Simulation summary

With r2SCAN+rVV10, we obtain for lithium silver fluoride (Li3AgF4) (No. 229) (remark: doubtful: it includes the strain energy of another functional's geometry) an E_mix (ref. AgF and LiF, both Pm-3m) of 162.2 meV atom⁻¹.